First-principles data

We ran LAK on r²SCAN geometries on an O atom (bonded to 1 In, 1 Ga and 1 Zn; 1.76 Å from the defect) at interstitial H (charge +1; as a hydroxyl; nearest metals Zn at 2.3 Å, Ga at 2.5 Å, Zn at 2.6 Å, Ga at 2.7 Å and Zn at 3.4 Å) in InGaZnO₄ in the amorphous phase (remark: such values missed their lab check; a learned potential made the glass) and found that its ¹⁷O NMR quadrupolar coupling parameter C_Q is 3.65 MHz.

When an O atom (bonded to 2 In, 1 Ga and 1 Zn at 1.82 to 2.45 Å) in amorphous indium gallium zinc oxide with an atomic ratio of In:Ga:Zn = 2:1:1 (quenched structure 5, no defects) is calculated with LAK on r²SCAN geometries (remark: such values missed their lab check; a learned potential made the glass; the sign means little, as η is near 1), the ¹⁷O NMR quadrupolar coupling parameter C_Q is -2.77 MHz.